Computed values

| Crystal | Space group | Method | Lowest optical phonon frequency at Γ (imaginary shown as negative) [1/cm] |
|---|---|---|---|
| tetragonal CuNb2Sb3 | No. 115 | SOGGA | 94.24 |
| monoclinic Ru7Ni3 | No. 12 | SevenNet-l3i5 (machine-learned potential) | 63.12 |
| hexagonal Zr4ZnSnC2 | No. 187 | PET-OMat-S (machine-learned potential) | 54.69 |
| monoclinic Cs3GeSb3 | No. 8 | MACE-MPA-0 (machine-learned potential) | 32.79 |